{"compound": "CuGaSeTe", "space_group": "#24", "system": "(001) biaxial strain, ε = +3%", "method": "PET-MAD-S 1.6 (machine-learned potential)", "E(ε) − E(0) [meV atom⁻¹]": 8.786, "average in-plane stress (tensile positive) [GPa]": 1.900}
{"compound": "Hf3Zr2N5", "space_group": "#12", "system": "under uniaxial strain of -3% in the [100] direction", "method": "PET-MAD-S 1.6 (machine-learned potential)", "V/N [Å³/atom]": 12}
{"compound": "Pt3PdGe4", "space_group": "#6", "system": "under uniaxial strain of +2% in the [010] direction", "method": "r2SCAN", "a-axis length [Å]": 5.722, "b [Å]": 3.759, "unit-cell edge length c [Å]": 6.125, "density ρ [g/cm3]": 12.38, "mean nearest-neighbour distance [Å]": 2.484, "minimum first-shell distance around Pd [Å]": 2.483}
{"compound": "TiNb2MoN4", "space_group": "P3m1", "system": "+1% biaxial strain in the (11-20) plane, other dimensions held", "method": "r2SCAN", "mean nearest-neighbour distance [Å]": 2.190, "minimum first-shell distance around Ti [Å]": 2.167, "distance from titanium to the furthest atom in its first coordination sphere [Å]": 2.195}